Computed values

crystal, system, theory, remark, result
one hydrogen atom introduced into the amorphous Ir45Ta55 structure, "in one cell, at the highest saddle of the easiest endless path, with nearby atoms Ir 1.70, Ta 1.86, Ta 1.86 Å away, without zero-point energy", PBEsol on rescaled r2SCAN geometries, the same calculation in r2SCAN missed its lab check on diffusion barriers; for H in metallic glasses such barriers are mostly above the measured ones; a learned potential made the glass, per-atom permeation barrier relative to gaseous H2 0.41 eV; diffusion activation energy 0.91 eV
one oxygen atom introduced into the amorphous Ru50Ta50 structure, "in one cell, at the highest saddle of the easiest endless path, with nearby atoms Ta 2.01, Ta 2.05, Ru 2.11, Ru 2.29 Å away, without zero-point energy", RPBE on rescaled r2SCAN geometries, not checked against measurements; for H in metallic glasses such barriers are mostly above the measured ones; a learned potential made the glass, Ea per atom for permeation from triplet O2(g) -0.98 eV; diffusion activation energy 1.69 eV
one oxygen atom introduced into the amorphous Ta4N5 structure, "in one cell, at the highest saddle of the easiest endless path, with nearby atoms Ta 1.96, Ta 2.05, Ta 2.11, N 2.15 Å away, without zero-point energy", PBEsol on rescaled r2SCAN geometries, not checked against measurements; for H in metallic glasses such barriers are mostly above the measured ones; a learned potential made the glass, Ea per atom for permeation from triplet O2(g) -1.27 eV
one nitrogen atom introduced into the amorphous Ti37Al27C36 structure, "in one cell, at the highest saddle of the easiest endless path, with nearby atoms Al 1.81, Al 1.85, Al 1.93, Ti 2.41 Å away, without zero-point energy", PBEsol on rescaled r2SCAN geometries, not checked against measurements; for H in metallic glasses such barriers are mostly above the measured ones; a learned potential made the glass, per-atom permeation barrier relative to gaseous N2 -0.59 eV; diffusion activation energy 1.12 eV
one oxygen atom introduced into the amorphous Ru37Ta37N26 structure, "in one cell, at the highest saddle of the easiest endless path, with nearby atoms Ru 2.01, Ta 2.01, Ta 2.02 Å away, without zero-point energy", DFT (r2SCAN), not checked against measurements; for H in metallic glasses such barriers are mostly above the measured ones; a learned potential made the glass, Ea per atom for permeation from triplet O2(g) -0.85 eV; diffusion activation energy 2.93 eV
one nitrogen atom introduced into the amorphous Ru50Ta50 structure, "in one cell, at the highest saddle of the easiest endless path, with nearby atoms Ta 1.97, Ta 2.00, Ta 2.04, Ru 2.19 Å away, without zero-point energy", PBEsol on rescaled r2SCAN geometries, not checked against measurements; for H in metallic glasses such barriers are mostly above the measured ones; a learned potential made the glass, per-atom permeation barrier relative to gaseous N2 -0.43 eV; diffusion activation energy 1.64 eV
an extra H atom in amorphous Ta36Si14N50, "in one cell, at the highest saddle of the easiest endless path, with nearby atoms N 1.24, N 1.44, Ta 2.02 Å away, without zero-point energy", PBEsol on rescaled r2SCAN geometries, not checked against measurements; for H in metallic glasses such barriers are mostly above the measured ones; a learned potential made the glass, per-atom permeation barrier relative to gaseous H2 0.70 eV; diffusion activation energy 1.21 eV
an extra N atom in amorphous WSi2, "in one cell, at the highest saddle of the easiest endless path, with nearby atoms Si 1.79, Si 1.85, Si 1.99, W 2.35 Å away, without zero-point energy", RPBE on rescaled r2SCAN geometries, not checked against measurements; for H in metallic glasses such barriers are mostly above the measured ones; a learned potential made the glass, per-atom permeation barrier relative to gaseous N2 1.50 eV; diffusion activation energy 1.58 eV